Computed values

Task: estimate the HSEsol result for the C3CrMoW (11-20) surface (P3m1, No. 156) (7.1 Å thick layer).
Answer: WF 4.45 eV

Task: estimate the r2SCAN+SOC result for Ca2Pd3Sb4 (I4/mmm).
Answer: electronic DOS in a window of about ±0.4 eV centered on the Fermi energy 0.380 states/eV per atom

Task: estimate the PET-MAD-S 1.6 (machine-learned potential) result for CdPdY (P-62m, No. 189).
Answer: volume per atom 21.6 Å3/atom

Q: What does DFT-HSE06 give for Ba3SiO5 (I4/mcm)?
A: The calculated largest energy gap near the Fermi level is 5.043 eV and the calculated energy gap between occupied and unoccupied states is 5.043 eV.